Compound	Space group	Method	Onset of strong absorption (10 per μm) [eV]	Reflectance at 589 nm [%]	Refractive index at 589 nm	Extinction coefficient at 589 nm	Refractive index at 193 nm	Extinction coefficient at 193 nm
monoclinic ordered Sn2HgSe1.5Te1.5	Pm, #6	GW (G0W0 from r2SCAN)	1.335	50.90	4.026	2.746	1.339	1.675